First-principles data

compound  symmetry  case  theory  result
HfTiO4  C2/m  +1.5% biaxial strain in the (001) plane  PBEsol  longest distance from Ti to its first shell of neighbours 2.033 Å; strain normal to the (001) plane -0.868 %
4H-SiC  -  (0001) plane strained biaxially by -1.5%  Vashishta (force field)  energy relative to the unstrained cell 6.781 meV/atom; mean in-plane stress, positive in tension -7.287 GPa